Calculated properties

According to r²SCAN, CoNiBe2 intermetallic (F-43m) has a max. atomic moment of 1.62 μ_B, a volume magnetization μ0M of 0.00 T, a spin polarization ratio at the Fermi energy (absolute value) of 0.0 % and a ferromagnetic stabilization energy relative to the lowest competing magnetic order of -17 meV per magnetic atom.

According to r²SCAN+rVV10, EuBO3 (R3m) has a max. atomic moment of 6.04 μ_B.

At the HSE level, the thallium palladium chloride TlPdCl3 (Cmcm) shows a max. atomic moment of 1.25 μ_B, a volume magnetization μ0M of 0.00 T and a ferromagnetic stabilization energy relative to the lowest competing magnetic order of -256 meV per magnetic atom.

At the r²SCAN level, MgMn2Ni3Si3 (Pnma) (remark: the magnetic order is undecided) shows a max. atomic moment of 3.41 μ_B, a volume magnetization μ0M of 0.66 T, a spin polarization ratio at the Fermi energy (absolute value) of 15 % and a ferromagnetic stabilization energy relative to the lowest competing magnetic order of 2 meV per magnetic atom.

According to GGA-PBE, GdBi2O4I (P4/mmm) has a max. atomic moment of 6.84 μ_B, a volume magnetization μ0M of 0.00 T and a ferromagnetic stabilization energy relative to the lowest competing magnetic order of -1 meV per magnetic atom.

At the r²SCAN level, EuYON (P4/nmm) shows a max. atomic moment of 6.56 μ_B, a volume magnetization μ0M of 0.00 T, a spin polarization ratio at the Fermi energy (absolute value) of 0.0 % and a ferromagnetic stabilization energy relative to the lowest competing magnetic order of -5 meV per magnetic atom.

At the r²SCAN level, the mercury nickel oxide HgNi3O6 (C2/m) (remark: the magnetic order is undecided) shows a max. atomic moment of 0.85 μ_B, a volume magnetization μ0M of 0.00 T, a spin polarization ratio at the Fermi energy (absolute value) of 100 % and a ferromagnetic stabilization energy relative to the lowest competing magnetic order of -3 meV per magnetic atom.

According to r²SCAN, Ba2Mn3As4 (Cmmm) has a max. atomic moment of 3.97 μ_B, a volume magnetization μ0M of 0.00 T and a ferromagnetic stabilization energy relative to the lowest competing magnetic order of -433 meV per magnetic atom.